## Pb2CdS2Se (Imm2), +1.5% shear strain between [001] and [100]
GW (G0W0 from HSE06) results
computed lowest direct band-gap energy E_dir: 1.801 eV

## Li2GeSe3 (Cc)
HSE results
computed lowest direct band-gap energy E_dir: 2.667 eV

## TeI (P-1)
GW (G0W0 from PBE) results
computed lowest direct band-gap energy E_dir: 1.565 eV
measured: TeI (α, P-1): band gap = 1.3 eV (single crystal, electrical conductivity vs temperature)

## tetragonal AgCuHgSnTe4 (I-4), uniaxial strain ∥ [100]: -3%
HSE results
computed lowest direct band-gap energy E_dir: 0.208 eV

## Rb2K2CdBi2 (R-3m), +2% biaxial strain in the (10-10) plane
B3PW91 results
computed lowest direct band-gap energy E_dir: 1.281 eV

## tetragonal ordered Ge0.5Si2Sn0.5C2 (I-4)
HSE results
computed lowest direct band-gap energy E_dir: 1.901 eV

## Na2LiMoO3F3 (R3)
HSE results
computed lowest direct band-gap energy E_dir: 5.791 eV

## trigonal Zr2PtS6 (P-3m1)
DD-RSH-CAM results
computed lowest direct band-gap energy E_dir: 1.932 eV

## hexagonal AuRhSe2 (P6_3/mmc)
LAK results
computed lowest direct band-gap energy E_dir: 1.102 eV

## hexagonal ScGaO3 (P6_3/mmc), using the ScInO3 cell parameters
HSE results
computed lowest direct band-gap energy E_dir: 2.956 eV

## MgHfTiO5 (Cmc21)
HSE results
computed lowest direct band-gap energy E_dir: 5.031 eV

## monoclinic Ca3CdZn2N2As2 (Pm)
HSE results
computed lowest direct band-gap energy E_dir: 0.802 eV
median optical transition energy: 4.552 eV

## triclinic C6H12N2O8 (P-1)
TASK results
computed lowest direct band-gap energy E_dir: 4.493 eV

## tetragonal SnC9Si2 (P-4m2)
LAK results
computed lowest direct band-gap energy E_dir: 0.611 eV

## trigonal CsPdO6Br (P312), +0.75% equibiaxial strain in (11-20)
GGA-PBEsol results
computed lowest direct band-gap energy E_dir: 1.315 eV

## trigonal Sr3In3Ge2TaO14 (P321)
DD-RSH-CAM results
computed lowest direct band-gap energy E_dir: 6.370 eV

## orthorhombic ordered In0.75Ga0.25As0.5Sb0.5 (Pmm2)
HSE results
computed lowest direct band-gap energy E_dir: 0.176 eV

## C4H7BrINS2 (Cc)
HSE06+D3 results
computed lowest direct band-gap energy E_dir: 3.668 eV

## monoclinic Sr3MoO6 (C2/m), uniaxial strain ∥ [010]: -0.75%
HSE results
computed lowest direct band-gap energy E_dir: 3.873 eV
strain energy per atom: 0.386 meV per atom
σ (uniaxial, tension positive): -0.957 GPa

## orthorhombic Rb2NiBrCl2I (Amm2), using the Rb2PdBrCl2I cell parameters
M08-SO results
computed lowest direct band-gap energy E_dir: 5.635 eV

## rhombohedral YInCO (R-3m)
B1WC results
computed lowest direct band-gap energy E_dir: 1.292 eV

## tetragonal GeSe2 (I-42d), +0.8% equibiaxial strain in (001)
HSE results
computed lowest direct band-gap energy E_dir: 2.813 eV
hole conductivity effective mass (directional harmonic mean): 0.523 m0
strain energy per atom: 0.178 meV per atom
average in-plane stress (tensile positive): 0.126 GPa
measured: unstrained GeSe2 (P21/c): band gap = 2.5 eV (crystalline)

## orthorhombic ordered Sr0.5Ca0.5Y2O4 (Amm2), +1.2% equibiaxial strain in (001)
DD-r2SCANH results
computed lowest direct band-gap energy E_dir: 5.852 eV

## monoclinic ordered Sc2Te0.5Se2.5 (C2)
r²SCAN results
computed lowest direct band-gap energy E_dir: 1.303 eV